Computed values

the reaction Si3H8* → SiH3SiHSiH3* + H* on Si-terminated NiSi2(111) precovered with 15.6 Ni per nm², 1.15 nm² cell; rev-vdW-DF2 (remark: this method missed its lab check on clean surfaces' barriers; the barrier may be far too high, as the path may not begin at the reactant's lowest pose; it binds differently on the clean surface); transition-state energy relative to that on the clean surface, both referenced to the gas phase -2.76 eV